Simulation summary

harmonic transition-state theory on optB88-vdW//rev-vdW-DF2 gives the reaction HfCp2Cl2* + H* → HfCpCl2* + CpH* on Si-terminated HfSi(210) (axes b < c < a) (remark: the same calculation in rev-vdW-DF2 missed its lab check on barriers; the path may rise further; a lower path, on which other bonds change too, may exist; only an estimate, as no saddle converged) a log10 of the forward rate coefficient in s⁻¹ per surface site at 200 °C, for unit coverages of the reactants of -1.3, a log10 of the forward rate coefficient in s⁻¹ per surface site at 300 °C, for unit coverages of the reactants of 1.2, a log10 of the forward rate coefficient in s⁻¹ per surface site at 400 °C, for unit coverages of the reactants of 2.9 and a log10 of the backward rate constant in site⁻¹ s⁻¹ at 300 °C and unit coverages of 1.4. DFT-HSE06 predicts that the Mg_{Al}–Hᵢ center in corundum (aluminum(III) oxide) (M_tot = 2 μ_B at q = +2, M_tot = 1 μ_B at q = +1) (remark: it has rearranged away from the named sites; one charge is never the lowest (negative U); such energies were too low in their lab check) has a vertical emission energy for radiative electron capture at charge state +2 of 6.36 eV and a vertical photoionisation energy for hole release from charge state +2 of 1.76 eV. LAK on r2SCAN geometries predicts that an O atom (bonded to 1 In and 2 Zn; 3.01 Å from the defect) at two interstitial H from a split H2 (charge 0; as one H on metal and a hydroxyl; the metals nearest to either H are Zn at 1.6 Å, Ga at 2.4 Å, Zn at 2.5 Å, Ga at 2.6 Å and Zn at 2.7 Å) in InGaZnO₄ in a low-density amorphous state at 5.53 g/cm³ (remark: such values missed their lab check; a learned potential made the glass) has a ¹⁷O QCC (C_Q) of 4.57 MHz. HISS gives the W_{Hf}–Va_{Hf} center in monoclinic hafnium(IV) oxide (M_tot = 2 μ_B at q = +2, M_tot = 1 μ_B at q = +1) (remark: the same atoms are lower as another defect; the pair isn't bound at some charges; such values missed their lab check) a photoluminescence linewidth at 0 K for recombination of a conduction-band electron with the defect in charge state +2 of 0.60 eV.